formula & symmetry & system & functional & remark & result \\
\hline
In & Im-3m & - & PBE & - & density of states within about 0.2 eV of the Fermi level 0.471 states/eV per atom; mean Fermi velocity 14.91 10⁵ m/s; elastic constant C11 33.64 GPa; elastic constant C12 34.23 GPa; elastic constant C44 8.75 GPa \\
Cr3Si & Fm-3m & - & r2SCAN & doubtful & density of states within about 0.2 eV of the Fermi level 0.680 states/eV per atom; mean Fermi velocity 2.399 10⁵ m/s; spin polarisation near the Fermi level -99.98 %; largest spin moment on one atom 2.315 μB \\
Hf3P2S3 & P-62m & - & MS2 & - & density of states within about 0.2 eV of the Fermi level 0.126 states/eV per atom \\
In2Al3PSb4 & R3m & on the lattice of In2Ga3PSb4 & PBE & doubtful & density of states within about 0.2 eV of the Fermi level 0.038 states/eV per atom \\
NbCrCN & P3m1 & - & PBEsol & - & density of states within about 0.2 eV of the Fermi level 0.485 states/eV per atom; mean Fermi velocity 2.693 10⁵ m/s \\
As1 Cs2 I6 Li1 & P4/mmm & +3% biaxial strain parallel to (001) & r2SCAN & - & density of states within about 0.2 eV of the Fermi level 0.403 states/eV per atom \\
C2 Ti1 W1 & P-6m2 & - & SCAN & doubtful & density of states within about 0.2 eV of the Fermi level 0.363 states/eV per atom \\
Si4C3Ge & Cm & -4.5% uniaxial strain along [100], other dimensions held & PBEsol & - & density of states within about 0.2 eV of the Fermi level 0.138 states/eV per atom; uniaxial stress, positive in tension -16.76 GPa \\